First-principles data

an optimally tuned hybrid (PBE-based) run on beta-niobium oxynitride finished: optimally tuned α_SR = 11.5 %, WF spread Ω for the orbital used to tune the hybrid = 2.04 Å²
DFT-r2SCAN run on NbMgB4(021) surface (No. 47) finished: surface formation energy = 2.48 J m-2
Ziman's formula (on r2SCAN's electron-phonon coupling, with PBEsol's spin-orbit correction) run on Pt2CaB (No. 180), spin-orbit: if heavy finished: r2SCAN phonon-limited temperature coefficient of resistivity α at 300 K with any correction for spin-orbit coupling = 0.390 % per K
DFT-r2SCAN run on La6Sr21O26(001) surface (No. 139) finished: work function Φ = 2.97 eV
DFT-r2SCAN run on WVCrO6 (No. 102) finished: ρ = 6.77 g/cm^3, energy relative to the most stable decomposition products = -2 meV atom⁻¹, atomisation energy per atom = 6.16 eV per atom
r2SCAN+rVV10 run on chalcopyrite cadmium germanium arsenide(103) surface finished: surface formation energy = 0.75 J m-2
Boltzmann equation in PET-MAD, on a structure that the potential relaxed and DFT didn't run on Ta2Cu3Ag3Te8 (No. 160), temperature: 300 finished: wave-like tunneling fraction of κ_L at 300 K from the Boltzmann transport equation with a machine learning potential = 6.45 %, τ_4ph⁻¹/τ_tot⁻¹ for heat-carrying phonons at T = 300 K (machine-learned potential, Boltzmann equation) = 26.8 %, phonon MFP at 50% of cumulative κ_L at 300 K from the Boltzmann transport equation with an MLIP = 48.6 nm, κ_ph(300 K) along a from Boltzmann transport with a machine-learned force field = 1.12 W/mK, MLIP-based phonon thermal conductivity in the b direction at 300 K from Boltzmann transport theory = 1.12 W/mK, c-axis lattice thermal conductivity at 300 K from the Boltzmann transport equation with a machine-learned potential = 1.42 W/mK
DFT-r2SCAN run on Li3Pd2Be13 (P-6m2) finished: ρ = 3.37 g/cm^3, energy relative to the most stable decomposition products = 74 meV atom⁻¹, atomisation energy per atom = 3.60 eV per atom, D(E_F) = 0.31 per eV per atom